crystal, space group, theory, remark, formation energy [eV/atom]
NiAs-type niobium(II) sulfide, -, rMS-RPBEl, -, -0.84
Fe2NiSi, F-43m, optB88-vdW, -, -0.24
CaIr3B, Pm-3m, r²SCAN, -, -0.36
Ba4AlGaTe8, Pm, HSE, -, -1.34
YZrPt4Al2, P-6m2, DFT-LDA, doubtful: it includes the strain energy of another functional's geometry, -1.16
La3FeIn, P4mm, AM05, -, -0.17
ZrIrCu, Cmcm, r²SCAN+D3(BJ)-ATM, -, -0.64
Cd3S2Se, Immm, vdW-DF3-opt2, -, -0.58